DFT results

We ran DFT (PBEsol) on HgMg₃SSe₃ (Amm2) and found that its bulk modulus B0 is 50 GPa.